Simulation summary

Calculations on the C–C complex (C$_{\mathrm{P}}$–C$_{\mathrm{P}}$) in ZB InP (defect charge +2, Cs point symmetry) with PBEsol at r2SCAN's lattice yield a carbon–carbon bond distance in the defect centre (cell of 64 sites, Brillouin zone sampled at one point) of 1.269 Å.
With HSE06, we obtain for the Zn–Si complex (Zn$_{\mathrm{In}}$–Si$_{\mathrm{In}}$) in cubic In$_{2}$O$_{3}$ (charge +1, spin 1/2, on the In site with 6 O at a mean 2.19 Å and the In site with 6 O at a mean 2.19 Å, about C1 symmetry, nucleus: Si with 4 O at 1.65 to 1.68 Å, part of the defect, 2.63 Å from the atom with the most spin) (remark: a lower, rearranged state exists; the isotropic part lacks core polarization) a ²⁹Si A-tensor principal component of least magnitude of 15.5 MHz, a ²⁹Si A-tensor principal component of second-largest magnitude of 16.9 MHz and a largest-magnitude principal value of the ²⁹Si hyperfine tensor of 17.3 MHz.
Calculations on a Ga atom (bonded to 5 O; to 4 O without the defect; 2.37 Å from the defect) at interstitial H (charge +1; as a hydroxyl; nearest metals Ga at 2.4 Å, Zn at 2.6 Å, In at 3.0 Å, Ga at 3.1 Å and Zn at 3.3 Å) in amorphous In-Ga-Zn oxide (In:Ga:Zn = 1:3:2) with LAK on r2SCAN geometries (remark: such values missed their lab check; a learned potential made the glass; the sign means little, as η is near 1) yield a ⁷¹Ga NMR quadrupolar coupling parameter C_Q of 13.5 MHz.
With PBE0-D3(BJ)/SMD//B3LYP-D4, we obtain for Si-Br bond cleavage in Si(SiH$_{3}$)$_{3}$-Br (cluster model of halogen-etched Si) by aqueous OH⁻ (6 additional explicit water molecules, 1 M etchant, direct pathway without adduct formation) (remark: this method missed its lab check; no saddle was found, so a constrained structure stands in for it) a G(TS) − G(separated reactants) for Si–O bond making, Si–Br bond breaking and 2 H transfers at 25 °C of 33.6 kJ mol⁻¹.
With LAK on r2SCAN geometries, we obtain for an O atom (bonded to 4 Zn; 2.97 Å from the defect) at interstitial H (charge -1; as H on metal; nearest metals Zn at 1.7 Å, Zn at 1.7 Å, Zn at 2.5 Å, Zn at 2.7 Å and In at 3.0 Å) in a-In–Ga–Zn–O with cation ratio In:Ga:Zn = 2:1:3 (remark: such values missed their lab check; a learned potential made the glass; usually not the lowest form at this charge; includes a lasting rearrangement of the glass) a ¹⁷O C_Q of -2.67 MHz.
With binary-encounter-Bethe (BEB) theory on G0W0 levels//ωB97X-D3(BJ), we obtain for gaseous Mg(CF3)2 (name: bis(trifluoromethyl)magnesium) (remark: not checked against measurements) an electron-impact TICS at 100 eV of 12.5 Å², an electron-impact TICS at 200 eV of 11.4 Å², an electron-impact TICS at 500 eV of 7.48 Å² and an electron-impact TICS at 1000 eV of 4.75 Å².
With r2SCAN+rVV10, we obtain for an antiparallel heterostructure with CdI$_{2}$-type ZnBr$_{2}$ as the upper layer and ZrS$_{2}$ as the lower layer, AbC AcB stacked (stacking order: bottom → top, anions: uppercase, in-plane lattices: strained to match) (remark: not checked against measurements) a VB edge position at Γ relative to E$_{vac}$ on the upper side of -6.755 eV, a projected weight of the highest-energy valence band state on layer 1 from the bottom of 100 %, a projected weight of the highest-energy valence band state on layer 2 from the bottom of 0.00 %, an E$_{C}$(M) − E$_{vac}$,top of -5.166 eV, a proportion of the conduction-band-edge state localised in layer 1 from the bottom of 100 % and a proportion of the conduction-band-edge state localised in layer 2 from the bottom of 0.00 %.
Calculations on a Cl atom (bonded to W, and to Al of the surface; one of 2 alike) of intact adsorbed WOCl4 on bare α-Al$_{2}$O$_{3}$ (0001) substrate (at a coverage of 0.73/nm²) with HSE06 ΔSCF on r2SCAN+rVV10 geometries (remark: its lab check passed, but had no case like this; partly dissociated, with a bond stretched by over 18%; at best metastable, as a reacted form is lower; a bond of the surface opens) yield a binding energy E$_{b}$ of the chlorine 2p3/2 level with respect to the vacuum level of the surface without adsorbates (calibrated to one measured line) of 204.75 eV.
Calculations on the reaction Al* + 3 F* + 2 CH3SH(g) → Al vacancy + AlF(SCH3)2(g) + 2 HF(g) at a top Al atom (originally bonded to 6 F) on six-coordinate site of α-AlF$_{3}$(01$\bar{1}$2) (1.92 nm² supercell) with HSE06-D3(BJ)//r2SCAN+rVV10 (remark: r2SCAN+rVV10 missed its lab check on which materials etch) yield an energy change of the overall reaction per etched atom of 6.60 eV.
With r2SCAN+rVV10, we obtain for (001)-oriented polar orthorhombic Hf$_{0.5}$Zr$_{0.5}$O$_{2}$ (space group Pca2_1) between short-circuited titanium-terminated TiN(111) electrodes (8 cation planes thick, ordered alloy, rock-salt TiN strained to fit the film, abrupt single-domain model, polarization counted from cubic fluorite, with Ru in place of the metal of the electrode's first plane at its top interface, polarized toward the top interface, planes counted from the interface that the polarization points away from) (remark: not checked against measurements) an average cation charge from Bader analysis in cation layer 7 of 2.66 e and an average cation charge from Bader analysis in cation layer 8 of 2.41 e.
With r2SCAN on HSE06 geometries, we obtain for Os on Zr's site in monoclinic ZrO2 [P21/c] (charge +3, spin 1/2, about C1 symmetry, nucleus: Zr with 7 O at 2.04 to 2.30 Å, 3.48 Å from the atom with the most spin) (remark: hardly checked against measurements for such a metal; the isotropic part lacks core polarization; in a test radical the isotropic part was over 25% off the all-electron value) a Zr-91 spin-dipolar hyperfine constant A$_{dip}$ (A∥ = A$_{iso}$ + 2A_dip) of -2.20 MHz.
With optB88-vdW//rev-vdW-DF2, we obtain for the reaction SiHCl3* → SiHCl2* + Cl* on Si-terminated tetragonal MoSi2(112) precovered with 3.6 (Cp) per nm² (supercell area of 1.65 nm²) (remark: the same calculation in rev-vdW-DF2 missed its lab check on clean surfaces' barriers; the barrier may be too high, as the path starts above the reactants' lowest state; the layer rearranges into a higher form than its reference, and a lower one may exist; the search may have missed a lower arrangement of the layer; DFT didn't follow the whole path; the clean surface's cell may differ in width) a difference in gas-referenced transition-state energy between the covered and clean surfaces (covered − clean) of 1.14 eV.
Calculations on an O atom (bonded to 1 In and 2 Ga; 3.08 Å from the defect) at an O vacancy (charge 0; the missing O was bonded to 1 In and 3 Ga; nearest metals Ga at 1.5 Å, Ga at 2.0 Å, Ga at 2.4 Å, In at 2.5 Å and Ga at 3.2 Å) in a-In–Ga–Zn–O with cation ratio In:Ga:Zn = 1:4:1 with r2SCAN (remark: such values missed their lab check; a learned potential made the glass) yield a ¹⁷O C_Q of 5.72 MHz and a η$_{Q}$ of 0.51.
With PBEsol ΔSCF on r2SCAN+rVV10 geometries, we obtain for an O atom (bonded to C, and to Ga of the surface; accepting an H bond from O) of intact adsorbed hexafluoroacetylacetone (enol) on pristine In$_{0.5}$Ga$_{0.5}$As(110) (at a coverage of 0.69/nm²) (remark: not checked against measurements; the alloy is an ordered stand-in) an O 1s chemical shift relative to O bonded to C in gas-phase Hhfac of -2.60 eV.
With ωB97M-V with measured sublimation enthalpies and rev-vdW-DF2's formation energy of the solid, we obtain for the reaction 1/2 [Cu(Me-amd)]2(g) + 2 [AlH(CH3)2]2(g) → CuAl(s) + Al(Me-amd)(CH3)2(g) + 2 Al(CH3)3(g) + 2 H2(g) (Me-amd: N,N'-dimethylacetamidinate) (remark: this method missed its lab check) a reaction enthalpy at 298 K of -1.24 eV.
Calculations on a substitutional manganese dopant in diamond (C) (N↑ − N↓ equivalent to 2 μB at q = +1 and 1 μB at q = 0) with r2SCAN (remark: such energies were too low in their lab check) yield a vertical emission energy for radiative electron capture at charge state +1 of 3.26 eV, a vertical photoionization energy for electron emission from charge state 0 of 3.38 eV, a vertical emission energy for radiative hole capture at charge state 0 of 0.98 eV and an E$_{abs}$ for hole photoemission to the valence band from q = +1 (vertical) of 1.09 eV.
With ωB97M-V//ωB97X-D3(BJ), we obtain for Nb(CH$_{3}$)$_{3}$Cl$_{2}$ + BH$_{3}$ → NbH(CH$_{3}$)$_{2}$Cl$_{2}$ + BH$_{2}$CH$_{3}$ (gas-phase ligand exchange) (remark: not checked against measurements; part of the path wasn't followed, so the barrier may be higher) a relative enthalpy ΔH of the singlet TS at 298 K (separated reactants as zero) of 18.0 kJ mol⁻¹.
Calculations on a C atom (in C5H12CuNO; bonded to H, O and 2 C) of the adsorbed product of the step O-H* + Cu(dmap)2 → O-Cu(dmap)* + Hdmap (dmap = 1-dimethylamino-2-propoxo) on α-cristobalite SiO$_{2}$(101) with 4.9 Q³ silanols/nm² (at a coverage of 0.61/nm²) with r2SCAN on r2SCAN+rVV10 geometries (remark: the product may have lower forms) yield a ground-state Bader charge of C of 0.63 e, a C Bader charge (core-hole state, incl. hole charge) of -0.53 e and an increase in the adsorbate's Bader electron population with the core hole (an overestimate of the charge transfer) of 0.15.
With RPBE on r2SCAN geometries, we obtain for substitutional Mg on the vanadium site (Mg$_{\mathrm{V}}$) in VN [P$\bar{6}$m2] (chemical-potential range limited by precipitation of the pure elements or by vacancies forming spontaneously, without other compounds as competing phases) (remark: not checked against measurements; a structure wasn't relaxed in its final electronic state) a dissolution energy of Mg from bulk Mg (V-rich) of 2.98 eV and a dissolution energy of Mg from bulk Mg (N-rich) of 1.03 eV.
Calculations on an interstitial Co atom (Co$_{\mathrm{i}}$) in 2H-AlN (charge state +1, 2 unpaired electrons, free-carrier scattering neglected, defect concentration 1 × 10²⁰ cm⁻³, directionally averaged) with PBEsol (partly with r2SCAN force constants) + T-matrix and Boltzmann transport (remark: the same calculation in r2SCAN missed its lab check on dopants that give free carriers; the defect's scattering is probably a little low; leaves out scattering by the defect's spin or reorientation) yield a κ$_{ph}$ at T = 200 K of 200 W/(m K), a κ$_{ph}$ at T = 400 K of 109 W/(m K) and a κ$_{ph}$ at T = 600 K of 77.3 W/(m K).
Calculations on one impact of a neutral 50 eV Kr atom on bare monoclinic HfO2(-111) (incident along the normal, on a line that passes 0.80 Å from O 1.2 Å below the top and 1.59 Å from Hf 1.2 Å below the top, slab at 0 K) with r2SCAN+rVV10 on r2SCAN geometries (remark: not checked against measurements; one trajectory, not a mean) yield a reaction energy for initial slab + free projectile → relaxed slab + outgoing species at rest of 6.10 eV.
Calculations on H$_{2}$PO$_{4}$⁻-promoted Si–O bond hydrolysis of the SiO$_{2}$ cluster model SiF$_{3}$-OSiH$_{3}$ in water (3 additional explicit water molecules, 1 M etchant, associative mechanism) with r2SCAN-D4/SMD//B3LYP-D4 (remark: this method missed its lab check; another of the molecules may react from a side branch more easily) yield a Gibbs energy of activation at 25 °C taken as the largest increase from the reactants or any preceding minimum of 45.6 kJ mol⁻¹ and a log10 of the Eyring rate constant per bond (s⁻¹) at 25 °C and 1 M etchant of 4.8.
With r2SCAN, we obtain for a Ga atom (bonded to 5 O; 3.60 Å from the defect) at an O vacancy with one H 2.2 Å away (charge -1; as H on metal; the missing O was bonded to 3 Ga; the metals nearest to the vacant site are Ga at 1.5 Å, Ga at 1.6 Å, Ga at 2.2 Å, In at 3.2 Å and Ga at 3.4 Å) in amorphous indium-gallium oxide (1:5 In:Ga) (remark: not checked against measurements; a learned potential made the glass; metals trap two of the electrons, and in HSE06 such forms are almost never as stable as charge +1; without the cell's charged background, about 0.2 eV higher per unit of positive charge; with the core hole its sign may differ) an initial-state ΔBE(Ga 1s) vs. the Ga mean in the defect-free film of -0.60 eV and an initial-state contribution to the Ga 1s binding energy shift, referenced to the same atom with no defect present of -0.08 eV.
With r2SCAN, we obtain for Fe on Ge's site at the perfect screw dislocation in Ge [Fd-3m] (Burgers vector 1/2⟨110⟩, line along ⟨110⟩, core structure: glide set, reconstructed with a double period, one defect per 16.1 Å of line) (remark: this method missed its lab check in Si) a defect–dislocation interaction energy, attraction counted as positive, Fermi energy 0.05 eV above the valence band edge of 0.86 eV and a defect–dislocation interaction energy, attraction counted as positive, Fermi energy 0.15 eV above the valence band edge of 0.77 eV.